Computed values

Within r²SCAN on r²SCAN+rVV10 geometries, a substrate-free HfO2 film 6 cation layers thick, cut parallel to the (101) plane of the tetragonal P42/nmc crystal (bare slab, Nd-doped in the central layers, 2 Hf replaced and 1 O removed per 45 Å² cell, indexed to a 3.6 × 3.6 × 5.2 Å cell) (remark: not checked against measurements; includes the doped film's leaving its phase) is found to have a solution energy (taking up hexagonal Nd2O3 and giving off monoclinic HfO2) of -0.725 eV per Nd and a doping-induced change in vacuum-level offset (absolute value) of 0.46 eV.